Simulation summary

- diamond (carbon), substitutional Hg, charge -1, spin 1/2, about C3v symmetry, nucleus: C with 4 C at 1.54 to 1.57 Å, 4.7 Å from the atom with the most spin, mean of 3 alike: PBEsol on HSE06 geometries (remark: a mean over unlike nuclei or directions) carbon-13 contact hyperfine coupling 7.34 MHz, dipolar part of the ¹³C hyperfine interaction, (A∥ − A_iso)/2 0.60 MHz, atomic spin population (Voronoi partitioning) 0.006 electrons
- 4H-silicon carbide, Au dopant on a Si site, 4H polytype, charge +1, spin 1, on the hexagonal site of Si, about Cs symmetry, nucleus: C with 3 Si at 1.86 Å and 1 Au at 2.14 Å, with the most spin: DD-PBE0 on HSE06 geometries (remark: the ground state is unsure) carbon-13 contact hyperfine coupling 19.6 MHz, dipolar part of the ¹³C hyperfine interaction, (A∥ − A_iso)/2 16.3 MHz, atomic spin population (Voronoi partitioning) 0.369 electrons